compound & case & method & remark & result \\
\hline
the gas-phase protolysis Ga(CH3)3 + (CH3)2NNH2 → Ga(CH3N(CH3)NH)(CH3)2 + CH4 & - & ωB97M-V//ωB97X-D3(BJ) & - & enthalpy of reaction at 298 K -69.9 kJ/mol; Gibbs free energy of the products relative to the reactants at 100 °C and 1 bar -55.8 kJ/mol; Gibbs free energy of the products relative to the reactants at 200 °C and 1 bar -51.6 kJ/mol; Gibbs free energy of the products relative to the reactants at 300 °C and 1 bar -47.3 kJ/mol; Gibbs free energy of the products relative to the reactants at 400 °C and 1 bar -42.9 kJ/mol \\
H-elimination step cyclo[CH(CH3)CH2CH2CH2CH2]* → cyclo[C(CH3)CH2CH2CH2CH2]* + H* on an Rh(100) slab & - & harmonic transition-state theory on rev-vdW-DF2 & this method missed its lab check on barriers & log₁₀ of the forward rate constant kf (s⁻¹) at 200 °C 7.2; log₁₀ of the forward rate constant kf (s⁻¹) at 300 °C 8.1; log₁₀ of the forward rate constant kf (s⁻¹) at 400 °C 8.8; log10 kb (s⁻¹ per site, unit coverages) at 300 °C 6.9; log₁₀ of the surface reaction probability per collision from the gas phase at 300 °C -1.6 \\
Si(110) surface with all other sites capped by H & gain peak (mostly the scissor of NH2 bonded to Si) in the infrared difference spectrum (after less before, reacting groups only, field normal to the surface, 20 cm-1 line width) of the step NH3(g) → NH2* + H* (at two bonded surface atoms (bare Si and bare Si)), cell area 1.3 nm² & r2SCAN+rVV10 & not checked against measurements; the product may have lower forms & IR band strength gained per cell, quoted for a single line with the same peak height 6.7 km/mol \\
insertion reaction RuCl2(CO)3 + SiF2 → Ru(SiClF2)Cl(CO)3 in the gas phase & - & transition-state theory with Eckart tunneling on r2SCAN-D4//ωB97X-D3(BJ) (ωB97X-V for some structures) & the same calculation in ωB97M-V missed its lab check on rates; in ωB97M-V at 300 °C it's limited by collisions, so only an upper bound; part of the path wasn't followed, so the barrier may be higher; overstated, as the saddle lies below the reactants; may be far slower at low pressure & common logarithm of the high-pressure limiting rate coefficient in cm³ molecule⁻¹ s⁻¹ at 100 °C -9.5; common logarithm of the high-pressure limiting rate coefficient in cm³ molecule⁻¹ s⁻¹ at 200 °C -9.5; common logarithm of the high-pressure limiting rate coefficient in cm³ molecule⁻¹ s⁻¹ at 300 °C -9.4; common logarithm of the high-pressure limiting rate coefficient in cm³ molecule⁻¹ s⁻¹ at 400 °C -9.4 \\